Simulation summary

Within DFT (r2SCAN), In<sub>3</sub>Pd<sub>2</sub>RuMg<sub>3</sub> (P-62m, hexagonal) is found to have a cell volume per atom of 18.5 Å³ per atom.
Within DFT (r2SCAN), Al<sub>6</sub>PtCo<sub>5</sub> (Cmmm, orthorhombic) is found to have a total DOS at the Fermi energy calculated with SOC of 0.22 per eV per atom and a cohesive energy E<sub>c</sub> including the spin-orbit interaction of 4.78 eV per atom.
Al<sub>3</sub>ZnAu<sub>4</sub>Y<sub>2</sub> (P-4m2, tetragonal) was studied in DFT (r2SCAN), where its imaginary dielectric function ε<sub>2</sub> (interband only) at 0.5 eV equals 81, its imaginary dielectric function ε<sub>2</sub> (interband only) at 0.75 eV equals 41, its imaginary dielectric function ε<sub>2</sub> (interband only) at 1 eV equals 25, its imaginary dielectric function ε<sub>2</sub> (interband only) at 1.25 eV equals 24, its imaginary dielectric function ε<sub>2</sub> (interband only) at 1.5 eV equals 20 and its imaginary dielectric function ε<sub>2</sub> (interband only) at 2 eV equals 8.7.
fluorite-type barium dichloride was studied in r2SCAN+rVV10, where its 5p-projected electron count per Ba site in the occupied bands equals 6.0, its barium 5p band centre (filled states only, valence band top at zero) equals -10.21 eV, its 3p-projected electron count per Cl site in the occupied bands equals 5.8 and its chlorine 3p band centre (filled states only, valence band top at zero) equals -0.90 eV.
C14H20O3 (P-1) was studied in r2SCAN+rVV10, where its average C Bader charge equals 0.21 e, its average H Bader charge equals 0.03 e and its average O Bader charge equals -1.14 e.
Within DFT (r2SCAN), Y2RhPd (Fm-3m) is found to have a shear modulus of elasticity of 35.7 GPa, an elastic modulus of 96.2 GPa, a lateral contraction ratio ν of 0.35, a theoretical density of 7.78 g cm⁻³, a B of 106 GPa and an elastic anisotropy index Aᵁ of 0.02.
Within DFT (r2SCAN), La6Mg5Zn (Cmmm) is found to have a R(450 nm) of 59 %, a R(550 nm) of 58 %, a R(633 nm) of 63 % and a R(650 nm) of 63 %.
Within DFT (r2SCAN), Pd<sub>6</sub>VHf (P4/mmm, tetragonal) is found to have an average Hf Bader charge of 1.84 e, an average V Bader charge of 1.26 e and an average Pd Bader charge of -0.52 e.
Within DFT (r2SCAN), NiCr<sub>3</sub>B<sub>2</sub> (Fmm2, orthorhombic) is found to have a relative change in magnetic moment per unit volumetric strain, (dM/M)/(dV/V) of 4.58 and a B of 239 GPa.
Fe3CuSb12 (R-3) was studied in DFT (r2SCAN), where its 5p-projected electron count per Sb site in the occupied bands equals 3.3 and its centroid of the occupied Sb 5p PDOS (E<sub>F</sub> = 0) equals -3.00 eV.
Cu<sub>3</sub>Pd<sub>4</sub>Hf<sub>2</sub> (C2/m, monoclinic) was studied in DFT (r2SCAN), where its imaginary dielectric function ε<sub>2</sub> (interband only) at 3 eV equals 17 and its imaginary dielectric function ε<sub>2</sub> (interband only) at 5 eV equals 11.
Within DFT (r2SCAN), MgNi2Sn (Fm-3m) is found to have an imaginary dielectric function ε<sub>2</sub> (interband only) at 0.5 eV of 6.5, an imaginary dielectric function ε<sub>2</sub> (interband only) at 0.75 eV of 2.9, an imaginary dielectric function ε<sub>2</sub> (interband only) at 1 eV of 3.9, an imaginary dielectric function ε<sub>2</sub> (interband only) at 1.25 eV of 5.0, an imaginary dielectric function ε<sub>2</sub> (interband only) at 1.5 eV of 6.7 and an imaginary dielectric function ε<sub>2</sub> (interband only) at 2 eV of 9.3.
Within DFT (r2SCAN), Al<sub>3</sub>Mn<sub>4</sub>Ti (P4/mmm, tetragonal) is found to have a 3d-projected electron count per Ti site in the occupied bands of 3.0, a centroid of the occupied Ti 3d PDOS (E<sub>F</sub> = 0) of -1.66 eV, a 3d-projected electron count per Mn site in the occupied bands of 5.8, a centroid of the occupied Mn 3d PDOS (E<sub>F</sub> = 0) of -2.65 eV, a 3p-projected electron count per Al site in the occupied bands of 2.5 and a centroid of the occupied Al 3p PDOS (E<sub>F</sub> = 0) of -3.77 eV.
Ag<sub>2</sub>BaSiSe<sub>4</sub> (I222, orthorhombic) was studied in r2SCAN+rVV10, where its electron effective mass m<sub>n</sub>* (density of states) equals 0.24 mₑ, its N<sub>c</sub> at room temperature equals 2.9e+18 per cm³, its gap to the next-higher conduction band equals 1.47 eV, its hole effective mass m<sub>p</sub>* equals 0.38 mₑ, its hole density-of-states effective mass equals 0.38 mₑ and its VB effective density of states at room temperature equals 5.8e+18 per cm³.
Er<sub>5</sub>Sb<sub>3</sub> (Pnma, orthorhombic) was studied in r2SCAN+rVV10 (remark: 4f levels left out), where its theoretical E<sub>gap</sub> with SO coupling equals 0.00 eV.
Y<sub>2</sub>SiO<sub>4</sub>Se (Pbcm, orthorhombic) was studied in DFT (r2SCAN), where its K/G equals 1.77, its longitudinal wave velocity equals 6.32 km/s, its transverse elastic wave velocity v<sub>t</sub> equals 3.59 km/s, its mean acoustic wave velocity equals 3.99 km/s, its Debye temperature equals 492 K and its minimum phonon thermal conductivity equals 1.3 W m⁻¹ K⁻¹.